Computed values

When KSi₂N₃ [Cmc2₁] is calculated with r²SCAN, the K/μ is 1.49, the longitudinal sound velocity is 10.6 km/s, the shear-wave speed cs is 6.27 km/s, the Debye-averaged speed of sound is 6.95 km/s, the TD is 925 K and the lower limit of lattice thermal conductivity is 2.6 W/(m·K).
When FeNa₂Cl₄ [Pbam] is calculated with r2SCAN+U, the K/μ is 2.15, the longitudinal sound velocity is 4.39 km/s, the shear-wave speed cs is 2.35 km/s, the Debye-averaged speed of sound is 2.63 km/s, the TD is 279 K and the lower limit of lattice thermal conductivity is 0.64 W/(m·K).